DFT results

| Crystal | Space group | System | Method | Remark | Surface energy [J/m²] |
|---|---|---|---|---|---|
| Ba$_{3}$Nb$_{4}$O$_{12}$ | #229 | (211)-oriented surface | r2SCAN | - | 1.17 |
| BaPb$_{2}$Bi$_{2}$ | #139 | (116)-oriented surface | r2SCAN+rVV10 | perhaps lowered by a distortion | 0.44 |
| Hf4GaN2 | Cmcm | (023) surface | r2SCAN | - | 2.02 |
| Cs$_{2}$Te$_{3}$ | #36 | (100)-oriented surface | r2SCAN+rVV10 | - | 0.29 |
| Th2Zn2Te | R-3m | (01-12) surface | r2SCAN+rVV10 | - | 1.35 |
| Fe$_{2}$Pt$_{3}$Al | #123 | (102)-oriented surface | r2SCAN | - | 1.85 |
| βII-Li$_{2}$ZnSiO$_{4}$ | - | (120)-oriented surface | r2SCAN+U | - | 0.78 |
| CaScO(BO3) | Pnma | (010) surface | r2SCAN | - | 0.93 |